DFT results

We ran r2SCAN molecular dynamics on one impact of a neutral 25 eV He atom on pristine tungsten (100) surface (incident along the normal, on a line that passes 0.77 Å from W at the top and 1.23 Å from W 1.5 Å below the top, slab at 0 K, depths below the host's highest atom, negative above it) (remark: one trajectory, not a mean) and found that its projectile kinetic energy E_k at time 0.4 fs is 24.97 eV, its projectile kinetic energy E_k at time 2.2 fs is 24.88 eV, its projectile kinetic energy E_k at time 4.1 fs is 24.67 eV, its projectile kinetic energy E_k at time 6 fs is 23.77 eV, its projectile kinetic energy E_k at time 8.1 fs is 14.14 eV and its projectile kinetic energy E_k at time 10.4 fs is 17.71 eV.